First-principles data

Calculations on Ba1 O3 Pt1 (21-30) (P63mc) (top layer O, then O, Ba and O, from the bulk band edges) with DFT-r2SCAN yield a CBM depth below vacuum of 2.53 eV.

Calculations on F1 La1 O3 Si1 (10-12) (P-62c) (top layer F, then SiO2, from the bulk band edges) with DFT-HSE06 yield a CBM depth below vacuum of 0.80 eV.

With r2SCAN+rVV10 with HSE06 band edges, we obtain for Va_Cu in stannite-type Cu2HgSiTe4 a trap level Et − Ev (0/-) of 0.02 eV and a trap depth Ec − Et (0/-) of 0.82 eV.

Calculations on Ru1 Ti2 V2 (101) (I4/mmm) (top layer Ti, then V) with DFT-r2SCAN yield an E_vac − EF of 3.43 eV.

With DFT-HSE06, we obtain for the (001) surface of ScAlO3 perovskite (Pnma) (ending in O over 2 O and Sc, from the bulk band edges) a CBM depth below vacuum of 0.78 eV.

Calculations on a chemically disordered alloy of PdSe0.5S0.5 (P42/m) with DFT-HSE06 yield a computed energy band gap of 0.49 eV.

Calculations on P on N's site next to Sc on Ga's site in wurtzite GaN (P63mc) with DFT-HSE06 yield a trap level Et − Ev (+/0) of 0.28 eV and a trap depth Ec − Et (+/0) of 2.92 eV.

Calculations on Va_O in Ge1 O4 Si1 (P3121) (Wyckoff position 6c at (0.11, 0.7, 0.28), growth conditions giving the defect its lowest formation energy) with r2SCAN with HSE06 band edges (remark: further charges may be stable) yield a formation energy at the VBM for charge state +2 of -3.48 eV, a formation energy at the VBM for charge state +1 of -0.88 eV and a formation energy at the VBM for charge state 0 of 1.55 eV.

With DFT-r2SCAN, we obtain for the (001) surface of NbIr (P4/mmm) (ending in Nb over Ir) an E_vac − EF of 4.77 eV.

Calculations on the (001) surface of SrCu2As2 (I4/mmm) (ending in half a plane of Sr over As) with DFT-r2SCAN yield a direction-averaged surface stress (tensile positive) of 0.6 N/m.

With r2SCAN with HSE06 band edges, we obtain for O_Si in Ca3 O1 Si1 (Pnma) (in the growth limit that most favours this defect) (remark: further charges may be stable) an E_form (EF at midgap) of 2.47 eV.

With DFT-HSE06, we obtain for interstitial H in orthorhombic Sr2Si (Pnma) a trap level Et − Ev (+/-) of 0.50 eV and a trap depth Ec − Et (+/-) of 0.32 eV.

With DFT-r2SCAN, we obtain for α-MnSe (100) (Fm-3m) (top layer MnSe, then MnSe, from the bulk band edges) an ionisation energy of 4.80 eV.

With DFT-r2SCAN, we obtain for Bi4Ta2O11 (P-1) a minimum tantalum–oxygen bond distance d_min of 1.91 Å and a minimum bismuth–oxygen bond distance d_min of 2.08 Å.

With DFT-HSE06, we obtain for a random alloy of B0.933Ru0.067As (F-43m) a computed energy band gap of 0.79 eV.

Calculations on Cd2 Hg1 S3 (13-3) (Cc) (top layer Cd2 Hg1 S3, then Cd2 Hg1 S3) with r2SCAN+rVV10 yield a γ_avg of 0.51 J m-2 and a mean direction-averaged surface stress (tensile positive) of 0.2 N/m.